DFT results

Formula & Symmetry & Method & Volume [Å3/atom] \\
\hline
Be$_2$Si$_5$O$_{12}$ & C2 & DFT-r2SCAN & 11.4 \\
Nb9O21(AsO4) & I-4 & DFT-r2SCAN & 13.5 \\
Li$_2$CaMgAl$_2$N$_4$ & P1 & DFT-r2SCAN & 10.9 \\
Ru$_9$Rh$_6$PdAu$_8$ & P31m & DFT-r2SCAN & 15.0 \\